Relaxed structures from a DFT study of Zn at the coincidence interface of Ru(0001) with O-terminated α-quartz SiO2(0001)

They can include metastable forms and reference structures, such as a clean host or a free molecule. Learned potentials proposed many of the starting structures, and made any amorphous part.

A periodic cell (O48Ru91Si20Zn), relaxed in r2SCAN with the first 25 atoms held:
160
Lattice="9.4652 2.342 0 -6.7608 7.0261 0 0.3336 -0.0335 25.4261" pbc="T T T"
Si 2.09 1.326 21.896
Si 6.592 3.058 21.914
Si 3.557 6.033 21.892
Si -1.089 5.077 21.99
O 6.552 4.449 22.728
O 3.452 4.636 22.679
O 1.813 2.608 22.83
O -4.709 7.048 22.891
O 6.249 1.89 23.028
O -1.665 6.231 23.013
O 3.222 7.204 22.991
O -0.812 3.856 23.058
Ru -3.401 7.061 24.588
Ru -0.599 7.055 24.646
Ru 7.449 2.318 24.739
Ru -0.624 2.4 24.715
Ru 2.076 2.408 24.726
Ru 4.856 2.367 24.683
Ru -1.95 4.682 24.677
Ru 0.694 4.678 24.705
Ru 3.458 4.68 24.659
Ru 6.185 4.686 24.655
Ru 2.101 7.044 24.679
Ru -5.979 7.071 24.673
Ru 4.692 7.06 24.674
Ru 1.769 0.824 1.286
Ru -2.313 3.169 1.3
Ru 0.407 3.165 1.322
Ru 3.12 3.17 1.301
Ru 5.812 3.192 1.315
Ru 8.526 3.166 1.293
Ru -3.657 5.527 1.259
Ru -0.956 5.53 1.284
Ru 1.757 5.509 1.276
Ru 4.465 5.515 1.277
Ru -2.296 7.847 1.276
Ru 0.404 7.852 1.324
Ru 3.092 7.86 1.308
Ru -0.943 2.379 3.442
Ru 1.774 2.379 3.428
Ru 4.464 2.378 3.426
Ru 7.18 2.388 3.442
Ru -2.303 4.727 3.414
Ru 0.419 4.729 3.421
Ru 3.119 4.724 3.431
Ru 5.81 4.734 3.428
Ru -6.347 7.072 3.43
Ru -3.639 7.064 3.422
Ru -0.941 7.066 3.429
Ru 1.763 7.056 3.429
Ru 4.473 7.064 3.423
Ru 1.781 0.802 5.566
Ru 3.13 3.149 5.562
Ru 5.827 3.147 5.572
Ru 8.537 3.144 5.562
Ru -2.284 3.151 5.564
Ru 0.423 3.15 5.565
Ru -3.637 5.493 5.559
Ru -0.932 5.489 5.563
Ru 1.774 5.487 5.57
Ru 4.477 5.492 5.567
Ru -2.282 7.829 5.563
Ru 0.421 7.827 5.561
Ru 3.126 7.828 5.575
Ru 1.776 2.348 7.691
Ru 4.492 2.339 7.7
Ru 7.189 2.348 7.694
Ru -0.922 2.358 7.694
Ru -2.267 4.698 7.701
Ru 0.424 4.696 7.699
Ru 3.139 4.701 7.704
Ru 5.839 4.696 7.689
Ru -6.317 7.039 7.69
Ru -3.616 7.038 7.703
Ru -0.927 7.033 7.707
Ru 1.78 7.033 7.703
Ru 4.497 7.033 7.706
Ru 1.825 0.778 9.843
Ru -2.263 3.117 9.824
Ru 0.432 3.113 9.826
Ru 3.145 3.132 9.811
Ru 5.841 3.114 9.843
Ru 8.557 3.122 9.796
Ru -3.615 5.477 9.848
Ru 1.805 5.46 9.84
Ru 4.49 5.465 9.847
Ru 0.425 7.787 9.836
Ru 3.147 7.787 9.81
Ru -0.914 5.482 9.876
Ru -2.262 7.787 9.873
Ru 1.782 2.341 11.837
Ru 7.244 2.344 11.828
Ru 5.864 4.675 11.84
Ru -6.355 6.984 11.794
Ru -0.92 2.281 11.851
Ru 4.467 2.406 11.874
Ru -2.264 4.607 11.871
Ru 0.493 4.647 11.851
Ru 3.167 4.638 11.879
Ru 1.772 7.011 11.858
Ru 4.51 7.069 11.87
Ru -3.667 6.945 11.998
Ru -0.824 7.014 11.99
O -2.242 7.965 13.458
O 3.814 3.38 13.687
O -4.466 5.821 13.68
O 0.483 7.043 13.682
O 2.487 8.895 13.656
O -1.072 1.929 13.946
O -2.474 4.219 13.925
O 0.929 4.45 13.935
Zn -0.732 3.665 14.523
Si 4.444 2.18 14.581
Si -0.272 0.725 14.693
Si -3.709 4.874 14.738
Si 0.834 5.879 14.73
O 5.927 2.575 15.103
O 1.141 1.353 15.191
O 4.746 6.098 15.349
O 2.118 6.244 15.598
O -0.428 5.5 15.729
O 3.6 1.745 15.882
O 8.407 2.634 16.035
O -3.034 5.626 16.024
Si 6.853 2.499 16.427
Si 3.513 6.133 16.396
Si 2.1 1.597 16.467
Si -1.651 5.227 16.757
O -1.586 3.612 17.021
O -0.119 8.09 17.124
O 1.673 2.956 17.236
O 3.497 4.797 17.293
O 3.659 7.398 17.362
O 6.524 3.708 17.451
O -4.747 7.441 17.535
O -1.469 6.053 18.102
Si -2.206 2.606 18.177
Si 2.407 4.024 18.207
Si -5.413 6.237 18.368
Si -0.813 7.493 18.45
O 1.252 5.006 18.777
O 4.761 1.438 18.879
O 6.144 5.785 18.97
O 2.669 9.046 19.065
O -1.036 2.105 19.166
O 3.16 3.376 19.471
O -4.316 5.789 19.467
O 0.289 7.287 19.608
Si -0.408 0.896 20.06
Si 4.231 2.348 20.096
Si -3.556 4.533 20.144
Si 1.127 5.98 20.075
O 2.61 6.289 20.591
O 0.972 1.359 20.728
O 5.491 3.109 20.73
O -2.121 4.905 20.773
O 3.54 1.393 21.186
O 8.021 2.774 21.203
O 0.347 5.343 21.325
O 5.041 6.275 21.333

A periodic cell (O48Ru91Si20Zn), relaxed in r2SCAN with the first 25 atoms held:
160
Lattice="9.4652 2.342 0 -6.7608 7.0261 0 0.3336 -0.0335 25.4261" pbc="T T T"
Si 2.09 1.326 21.896
Si 6.592 3.058 21.914
Si 3.557 6.033 21.892
Si -1.089 5.077 21.99
O 6.552 4.449 22.728
O 3.452 4.636 22.679
O 1.813 2.608 22.83
O -4.709 7.048 22.891
O 6.249 1.89 23.028
O -1.665 6.231 23.013
O 3.222 7.204 22.991
O -0.812 3.856 23.058
Ru -3.401 7.061 24.588
Ru -0.599 7.055 24.646
Ru 7.449 2.318 24.739
Ru -0.624 2.4 24.715
Ru 2.076 2.408 24.726
Ru 4.856 2.367 24.683
Ru -1.95 4.682 24.677
Ru 0.694 4.678 24.705
Ru 3.458 4.68 24.659
Ru 6.185 4.686 24.655
Ru 2.101 7.044 24.679
Ru -5.979 7.071 24.673
Ru 4.692 7.06 24.674
Ru 1.756 0.836 1.286
Ru -2.326 3.182 1.298
Ru 0.394 3.179 1.321
Ru 3.109 3.183 1.3
Ru 5.799 3.205 1.313
Ru 8.516 3.179 1.292
Ru -3.668 5.541 1.26
Ru -0.968 5.543 1.283
Ru 1.746 5.522 1.275
Ru 4.455 5.528 1.275
Ru -2.307 7.861 1.275
Ru 0.393 7.866 1.324
Ru 3.079 7.875 1.305
Ru -0.972 2.409 3.438
Ru 1.746 2.41 3.424
Ru 4.438 2.411 3.428
Ru 7.151 2.42 3.437
Ru -2.333 4.756 3.412
Ru 0.392 4.76 3.419
Ru 3.091 4.755 3.428
Ru 5.782 4.764 3.426
Ru -6.375 7.103 3.43
Ru -3.666 7.098 3.417
Ru -0.97 7.098 3.422
Ru 1.737 7.088 3.428
Ru 4.444 7.094 3.42
Ru 1.733 0.856 5.568
Ru -2.331 3.2 5.559
Ru 0.377 3.199 5.561
Ru 3.083 3.201 5.559
Ru 5.781 3.199 5.569
Ru 8.492 3.196 5.56
Ru -3.685 5.542 5.555
Ru -0.979 5.539 5.553
Ru 1.731 5.538 5.563
Ru 4.431 5.545 5.565
Ru -2.33 7.881 5.556
Ru 0.375 7.882 5.56
Ru 3.083 7.881 5.567
Ru 0.376 0.084 7.696
Ru -0.988 2.423 7.69
Ru 1.72 2.421 7.687
Ru 4.428 2.422 7.707
Ru 7.125 2.428 7.693
Ru -2.335 4.768 7.689
Ru 0.359 4.768 7.684
Ru 3.083 4.764 7.704
Ru 5.769 4.759 7.699
Ru -3.691 7.108 7.691
Ru -0.988 7.11 7.684
Ru 1.721 7.111 7.692
Ru 4.424 7.105 7.702
Ru 1.737 0.864 9.843
Ru -2.346 3.2 9.813
Ru 0.343 3.202 9.803
Ru 3.083 3.217 9.836
Ru 8.472 3.22 9.807
Ru 1.728 5.543 9.807
Ru -3.694 5.564 9.832
Ru -0.998 5.566 9.826
Ru -2.344 7.884 9.84
Ru 0.351 7.893 9.808
Ru 3.066 7.884 9.825
Ru 5.755 3.197 9.869
Ru 4.411 5.554 9.862
Ru 0.317 0.096 11.808
Ru 7.166 2.445 11.848
Ru 1.682 2.461 11.834
Ru 0.385 4.748 11.797
Ru 1.623 7.074 11.825
Ru -0.975 2.438 11.87
Ru -2.372 4.709 11.852
Ru 2.994 4.761 11.887
Ru 5.792 4.827 11.875
Ru -3.675 7.114 11.896
Ru -0.989 7.152 11.879
Ru 4.433 7.181 11.885
Ru 4.399 2.484 11.96
O -2.198 7.948 13.496
O -3.07 3.595 13.552
O 1.473 4.356 13.575
O 9.059 2.349 13.734
O 3.956 3.349 13.805
O -0.806 2.536 13.877
O 0.907 6.917 13.854
O -4.762 5.461 14.066
Zn 2.817 7.615 14.193
Si -0.278 1.299 14.718
Si 4.531 2.115 14.666
Si 1.185 5.519 14.653
Si -3.66 4.486 14.753
O 1.262 1.511 15.159
O 6.015 2.529 15.16
O 2.567 6.014 15.449
O -2.471 5.329 15.455
O 0.133 5.096 15.772
O 5.119 5.9 15.902
O 3.699 1.616 15.964
O 8.416 3.104 16.049
Si 2.176 1.394 16.476
Si 6.931 2.637 16.482
Si -1.295 5.008 16.517
Si 3.693 5.854 16.636
O -1.47 3.529 17.126
O -4.776 6.991 17.193
O 0.136 8.207 17.172
O 3.428 4.457 17.342
O 1.724 2.524 17.543
O 6.456 3.737 17.562
O -1.352 6.095 17.7
O 3.495 7.078 17.652
Si -2.219 2.632 18.247
Si -0.721 7.444 18.314
Si 2.376 3.752 18.35
Si -5.465 6.103 18.359
O 4.815 1.302 18.874
O 1.234 4.771 18.864
O 6.106 5.839 18.98
O 2.679 9.117 19
O -1.112 2.122 19.303
O -4.342 5.832 19.492
O 0.312 7.124 19.51
O 3.203 3.265 19.623
Si -0.413 0.892 20.086
Si 4.298 2.2 20.117
Si 1.142 5.864 20.069
Si -3.564 4.577 20.161
O 2.622 6.232 20.571
O 0.983 1.353 20.726
O 5.537 3.026 20.706
O -2.107 4.945 20.752
O 3.572 1.291 21.226
O 8.048 2.73 21.248
O 0.366 5.333 21.37
O 5.05 6.317 21.363

A periodic cell (O48Ru90Si20Zn), relaxed in r2SCAN with the first 25 atoms held:
159
Lattice="9.4652 2.342 0 -6.7608 7.0261 0 0.3336 -0.0335 25.4261" pbc="T T T"
Si 2.09 1.326 21.896
Si 6.592 3.058 21.914
Si 3.557 6.033 21.892
Si -1.089 5.077 21.99
O 6.552 4.449 22.728
O 3.452 4.636 22.679
O 1.813 2.608 22.83
O -4.709 7.048 22.891
O 6.249 1.89 23.028
O -1.665 6.231 23.013
O 3.222 7.204 22.991
O -0.812 3.856 23.058
Ru -3.401 7.061 24.588
Ru -0.599 7.055 24.646
Ru 7.449 2.318 24.739
Ru -0.624 2.4 24.715
Ru 2.076 2.408 24.726
Ru 4.856 2.367 24.683
Ru -1.95 4.682 24.677
Ru 0.694 4.678 24.705
Ru 3.458 4.68 24.659
Ru 6.185 4.686 24.655
Ru 2.101 7.044 24.679
Ru -5.979 7.071 24.673
Ru 4.692 7.06 24.674
Ru 1.762 0.834 1.286
Ru -2.32 3.177 1.303
Ru 0.401 3.173 1.322
Ru 3.114 3.179 1.303
Ru 5.806 3.2 1.317
Ru 8.522 3.175 1.298
Ru -3.662 5.537 1.266
Ru -0.963 5.541 1.286
Ru 1.751 5.516 1.28
Ru 4.461 5.524 1.281
Ru -2.302 7.859 1.279
Ru 0.398 7.862 1.329
Ru 3.085 7.869 1.311
Ru -0.955 2.399 3.443
Ru 1.761 2.401 3.449
Ru 4.449 2.4 3.428
Ru 7.166 2.41 3.449
Ru -2.319 4.748 3.42
Ru 0.405 4.75 3.423
Ru 3.103 4.745 3.436
Ru 5.796 4.752 3.433
Ru -6.361 7.094 3.435
Ru -3.652 7.088 3.428
Ru -0.958 7.088 3.436
Ru 1.75 7.077 3.436
Ru 4.458 7.083 3.426
Ru 1.757 0.836 5.576
Ru -2.312 3.183 5.567
Ru 0.399 3.183 5.573
Ru 3.106 3.185 5.574
Ru 5.805 3.182 5.584
Ru 8.514 3.178 5.584
Ru -3.66 5.525 5.569
Ru -0.957 5.527 5.57
Ru 1.75 5.52 5.589
Ru 4.455 5.528 5.573
Ru -2.306 7.866 5.585
Ru 0.396 7.862 5.572
Ru 3.103 7.858 5.583
Ru -0.959 2.398 7.696
Ru 1.752 2.396 7.708
Ru 4.462 2.394 7.71
Ru 7.157 2.403 7.718
Ru -2.297 4.743 7.714
Ru 0.391 4.747 7.698
Ru 3.111 4.747 7.718
Ru 5.801 4.731 7.724
Ru -6.355 7.084 7.697
Ru -3.641 7.083 7.715
Ru -0.968 7.09 7.722
Ru 1.744 7.083 7.714
Ru 4.463 7.073 7.721
Ru 1.795 0.827 9.803
Ru -2.309 3.17 9.823
Ru 0.403 3.163 9.784
Ru 3.103 3.185 9.807
Ru 8.521 3.195 9.826
Ru 1.769 5.506 9.844
Ru 3.105 7.838 9.805
Ru 5.805 3.152 9.887
Ru -3.652 5.539 9.864
Ru -0.961 5.548 9.861
Ru 4.448 5.494 9.878
Ru -2.321 7.856 9.908
Ru 0.376 7.857 9.852
Ru 0.432 4.701 11.825
Ru -6.4 7.028 11.812
Ru 1.721 7.109 11.845
Ru -0.928 2.408 11.876
Ru 7.261 2.431 11.895
Ru 4.414 2.519 11.936
Ru -2.307 4.66 11.864
Ru 5.864 4.779 11.906
Ru 4.429 7.126 11.86
Zn 1.73 2.289 12
Ru 3.014 4.708 11.999
Ru -0.848 7.013 12.026
Ru -3.698 6.965 12.071
O -2.214 7.993 13.376
O 8.888 2.162 13.589
O -3.049 3.666 13.559
O 1.53 4.594 13.603
O -4.567 5.765 13.712
O 0.449 6.962 13.661
O 3.937 3.365 13.775
O -0.852 2.387 13.853
Si -0.337 1.07 14.617
Si 4.494 2.12 14.634
Si -3.737 4.686 14.621
Si 1.038 5.778 14.617
O 1.209 1.313 15.054
O 5.965 2.505 15.148
O -2.59 5.428 15.483
O 2.252 6.424 15.451
O 4.826 6.158 15.633
O -0.005 5.133 15.654
O 3.63 1.57 15.87
O 8.386 2.99 15.994
Si 2.103 1.355 16.393
Si 6.904 2.581 16.462
Si -1.378 5.017 16.477
Si 3.452 6.069 16.463
O -1.558 3.518 17.045
O 3.256 4.586 17.061
O 0.083 8.154 17.144
O -4.788 7.008 17.216
O 1.682 2.559 17.39
O 6.449 3.707 17.532
O -1.369 6.034 17.727
O 3.462 7.089 17.701
Si -2.243 2.622 18.206
Si 2.375 3.796 18.166
Si -0.725 7.388 18.312
Si -5.478 6.11 18.371
O 1.243 4.739 18.841
O 4.832 1.253 18.887
O 6.102 5.824 18.976
O 2.675 9.134 19.018
O -1.117 2.134 19.261
O 3.312 3.302 19.372
O -4.348 5.83 19.502
O 0.334 7.092 19.49
Si 4.302 2.236 20.046
Si 1.152 5.824 20.046
Si -0.423 0.921 20.076
Si -3.569 4.567 20.151
O 2.619 6.205 20.577
O 0.961 1.381 20.746
O 5.525 3.038 20.709
O -2.119 4.939 20.765
O 3.536 1.374 21.174
O 8.042 2.753 21.242
O 0.363 5.31 21.354
O 5.049 6.314 21.366

A periodic cell (O48Ru90Si20Zn), relaxed in r2SCAN with the first 25 atoms held:
159
Lattice="9.4652 2.342 0 -6.7608 7.0261 0 0.3336 -0.0335 25.4261" pbc="T T T"
Si 2.09 1.326 21.896
Si 6.592 3.058 21.914
Si 3.557 6.033 21.892
Si -1.089 5.077 21.99
O 6.552 4.449 22.728
O 3.452 4.636 22.679
O 1.813 2.608 22.83
O -4.709 7.048 22.891
O 6.249 1.89 23.028
O -1.665 6.231 23.013
O 3.222 7.204 22.991
O -0.812 3.856 23.058
Ru -3.401 7.061 24.588
Ru -0.599 7.055 24.646
Ru 7.449 2.318 24.739
Ru -0.624 2.4 24.715
Ru 2.076 2.408 24.726
Ru 4.856 2.367 24.683
Ru -1.95 4.682 24.677
Ru 0.694 4.678 24.705
Ru 3.458 4.68 24.659
Ru 6.185 4.686 24.655
Ru 2.101 7.044 24.679
Ru -5.979 7.071 24.673
Ru 4.692 7.06 24.674
Ru 1.758 0.831 1.29
Ru -2.324 3.176 1.303
Ru 0.396 3.175 1.325
Ru 3.11 3.178 1.306
Ru 5.801 3.199 1.312
Ru 8.515 3.174 1.296
Ru -3.666 5.538 1.264
Ru -0.968 5.54 1.286
Ru 1.747 5.518 1.28
Ru 4.456 5.525 1.279
Ru -2.306 7.857 1.278
Ru 0.394 7.863 1.325
Ru 3.08 7.871 1.312
Ru -0.969 2.4 3.442
Ru 1.751 2.4 3.432
Ru 4.441 2.398 3.43
Ru -2.329 4.745 3.422
Ru 3.094 4.745 3.436
Ru 0.392 4.751 3.426
Ru 5.787 4.752 3.429
Ru -6.37 7.092 3.435
Ru -3.663 7.087 3.433
Ru -0.967 7.089 3.428
Ru 1.74 7.079 3.431
Ru 4.448 7.084 3.427
Ru 7.152 2.408 3.461
Ru 1.743 0.838 5.577
Ru -2.327 3.182 5.583
Ru 0.385 3.184 5.57
Ru 3.087 3.182 5.571
Ru 5.785 3.18 5.58
Ru 8.498 3.18 5.569
Ru -3.679 5.527 5.571
Ru -0.973 5.521 5.569
Ru 1.735 5.519 5.572
Ru 4.435 5.531 5.572
Ru -2.323 7.865 5.585
Ru 0.379 7.861 5.57
Ru 3.087 7.865 5.595
Ru 0.39 0.062 7.7
Ru -0.978 2.401 7.695
Ru 1.729 2.392 7.717
Ru 4.427 2.387 7.72
Ru 7.133 2.399 7.712
Ru -2.322 4.739 7.714
Ru 0.364 4.741 7.715
Ru 3.085 4.742 7.724
Ru 5.777 4.741 7.696
Ru -3.672 7.09 7.731
Ru -0.989 7.086 7.695
Ru 1.727 7.087 7.7
Ru 4.435 7.081 7.721
Ru -2.336 3.152 9.832
Ru 0.355 3.16 9.822
Ru 5.771 3.159 9.813
Ru 8.472 3.178 9.796
Ru 1.728 5.512 9.826
Ru 0.346 7.865 9.8
Ru 3.068 7.861 9.82
Ru 1.758 0.823 9.878
Ru 3.096 3.194 9.861
Ru -3.678 5.536 9.86
Ru 4.409 5.514 9.856
Ru -0.994 5.553 9.86
Ru -2.334 7.859 9.909
Ru 0.371 4.688 11.814
Ru -6.438 7.036 11.84
Ru 1.668 7.091 11.839
Ru -0.954 2.386 11.888
Ru 1.711 2.412 11.857
Ru -2.316 4.638 11.867
Ru 2.976 4.748 11.927
Ru 5.761 4.807 11.904
Ru 4.423 7.12 11.86
Ru 4.413 2.52 11.964
Zn 7.09 2.467 12.011
Ru -0.872 7.068 12.015
Ru -3.775 6.982 12.065
O -2.276 7.962 13.386
O -3.028 3.597 13.561
O 1.515 4.512 13.561
O -4.486 5.729 13.7
O 0.489 6.919 13.658
O 2.522 9.123 13.707
O -0.801 2.302 13.844
O 3.938 3.329 13.823
Si -3.669 4.654 14.621
Si 1.089 5.719 14.592
Si -0.195 1.053 14.663
Si 4.525 2.086 14.657
O 1.302 1.455 15.134
O 6.036 2.441 15.099
O -2.494 5.405 15.435
O 2.351 6.338 15.368
O 0.079 5.118 15.687
O 4.911 6.167 15.681
O 3.726 1.56 15.951
O 8.455 2.964 15.999
Si 6.957 2.572 16.429
Si 2.191 1.381 16.468
Si -1.317 5.018 16.477
Si 3.504 6.056 16.453
O -1.509 3.529 17.06
O 3.309 4.59 17.095
O -4.76 7.006 17.228
O 0.114 8.168 17.16
O 1.764 2.552 17.494
O 6.475 3.723 17.463
O -1.355 6.058 17.708
O 3.441 7.108 17.663
Si -2.226 2.616 18.187
Si 2.419 3.835 18.215
Si -0.728 7.415 18.309
Si -5.475 6.104 18.364
O 1.262 4.782 18.838
O 4.815 1.281 18.866
O 6.112 5.808 18.963
O 2.683 9.123 19.025
O -1.121 2.111 19.254
O 3.337 3.372 19.445
O -4.348 5.804 19.494
O 0.303 7.114 19.512
Si -0.419 0.912 20.08
Si 4.304 2.246 20.054
Si -3.565 4.546 20.143
Si 1.145 5.853 20.053
O 2.611 6.236 20.587
O 0.964 1.381 20.744
O 5.547 3.026 20.701
O -2.12 4.927 20.765
O 3.538 1.372 21.172
O 8.051 2.754 21.255
O 0.362 5.313 21.354
O 5.049 6.292 21.355

A periodic cell (O48Ru90Si20Zn), relaxed in r2SCAN with the first 25 atoms held:
159
Lattice="9.4652 2.342 0 -6.7608 7.0261 0 0.3336 -0.0335 25.4261" pbc="T T T"
Si 2.09 1.326 21.896
Si 6.592 3.058 21.914
Si 3.557 6.033 21.892
Si -1.089 5.077 21.99
O 6.552 4.449 22.728
O 3.452 4.636 22.679
O 1.813 2.608 22.83
O -4.709 7.048 22.891
O 6.249 1.89 23.028
O -1.665 6.231 23.013
O 3.222 7.204 22.991
O -0.812 3.856 23.058
Ru -3.401 7.061 24.588
Ru -0.599 7.055 24.646
Ru 7.449 2.318 24.739
Ru -0.624 2.4 24.715
Ru 2.076 2.408 24.726
Ru 4.856 2.367 24.683
Ru -1.95 4.682 24.677
Ru 0.694 4.678 24.705
Ru 3.458 4.68 24.659
Ru 6.185 4.686 24.655
Ru 2.101 7.044 24.679
Ru -5.979 7.071 24.673
Ru 4.692 7.06 24.674
Ru 1.761 0.834 1.285
Ru -2.321 3.178 1.302
Ru 0.399 3.177 1.324
Ru 3.113 3.18 1.306
Ru 5.804 3.202 1.319
Ru 8.52 3.177 1.298
Ru -3.663 5.541 1.262
Ru -0.965 5.542 1.288
Ru 1.75 5.52 1.28
Ru 4.459 5.526 1.28
Ru -2.305 7.858 1.275
Ru 0.397 7.864 1.327
Ru 3.085 7.872 1.311
Ru -0.96 2.405 3.446
Ru 1.758 2.404 3.43
Ru 4.446 2.403 3.429
Ru 7.162 2.412 3.445
Ru 3.101 4.747 3.439
Ru -2.322 4.753 3.416
Ru 0.4 4.755 3.428
Ru 5.792 4.758 3.433
Ru -6.362 7.096 3.434
Ru -3.656 7.091 3.444
Ru -0.96 7.091 3.43
Ru 1.746 7.083 3.435
Ru 4.455 7.088 3.423
Ru 1.751 0.845 5.577
Ru -2.314 3.19 5.564
Ru 0.394 3.19 5.572
Ru 3.099 3.189 5.588
Ru 5.799 3.191 5.58
Ru 8.507 3.185 5.568
Ru -3.665 5.532 5.57
Ru -0.963 5.533 5.583
Ru 1.746 5.529 5.576
Ru 4.448 5.532 5.571
Ru -2.312 7.872 5.574
Ru 0.392 7.869 5.567
Ru 3.1 7.871 5.592
Ru 0.4 0.07 7.703
Ru -0.964 2.412 7.705
Ru 1.746 2.403 7.701
Ru 4.454 2.404 7.719
Ru 7.148 2.41 7.71
Ru 5.795 4.742 7.718
Ru -2.309 4.754 7.705
Ru 0.381 4.755 7.709
Ru 3.104 4.75 7.724
Ru -3.659 7.092 7.729
Ru -0.973 7.102 7.716
Ru 1.739 7.101 7.716
Ru 4.451 7.087 7.702
Ru 1.792 0.838 9.838
Ru -2.323 3.175 9.823
Ru 0.375 3.181 9.812
Ru 8.497 3.207 9.812
Ru 1.76 5.533 9.827
Ru -3.663 5.552 9.846
Ru 0.369 7.869 9.85
Ru 3.11 7.86 9.821
Ru 3.113 3.194 9.858
Ru 5.795 3.169 9.882
Ru 4.441 5.516 9.857
Ru -0.977 5.565 9.857
Ru -2.333 7.852 9.883
Ru 0.333 0.047 11.807
Ru 0.421 4.716 11.805
Ru 1.691 7.11 11.848
Ru -0.936 2.428 11.87
Ru 1.72 2.438 11.853
Ru 7.261 2.428 11.895
Ru 4.438 2.524 11.946
Ru -2.317 4.667 11.863
Ru 3.035 4.747 11.929
Ru 5.807 4.811 11.904
Ru 4.429 7.137 11.875
Ru -0.852 7.055 12.012
Zn -3.78 7.081 12.358
O -2.216 7.963 13.435
O 8.839 2.207 13.58
O -3.062 3.621 13.552
O 1.531 4.519 13.565
O 0.489 6.915 13.653
O -0.771 2.438 13.838
O 3.949 3.334 13.778
O -4.604 5.692 13.788
Si -0.319 1.098 14.611
Si -3.729 4.63 14.649
Si 1.081 5.716 14.595
Si 4.512 2.1 14.655
O 1.237 1.288 15.043
O 5.979 2.51 15.162
O 2.332 6.341 15.389
O -2.544 5.381 15.454
O 0.047 5.107 15.664
O 4.901 6.087 15.71
O 3.645 1.574 15.903
O 8.397 3.036 15.99
Si 2.113 1.341 16.398
Si 6.925 2.597 16.467
Si -1.34 5.004 16.468
Si 3.484 6.026 16.47
O -1.525 3.518 17.064
O 3.261 4.56 17.093
O -4.783 6.992 17.217
O 0.121 8.168 17.151
O 1.667 2.542 17.39
O 6.464 3.711 17.544
O -1.347 6.049 17.696
O 3.438 7.085 17.678
Si -2.229 2.627 18.216
Si 2.363 3.769 18.18
Si -0.703 7.393 18.302
Si -5.489 6.096 18.362
O 4.851 1.247 18.889
O 1.234 4.716 18.853
O 6.108 5.827 18.978
O 2.669 9.132 19.012
O -1.112 2.137 19.278
O 3.294 3.269 19.386
O -4.364 5.816 19.499
O 0.347 7.083 19.484
Si 1.154 5.813 20.047
Si -0.421 0.914 20.078
Si 4.306 2.22 20.051
Si -3.571 4.566 20.153
O 2.624 6.195 20.573
O 0.964 1.371 20.746
O 5.521 3.036 20.713
O -2.12 4.945 20.764
O 3.542 1.358 21.18
O 8.042 2.746 21.244
O 0.364 5.314 21.36
O 5.051 6.313 21.371
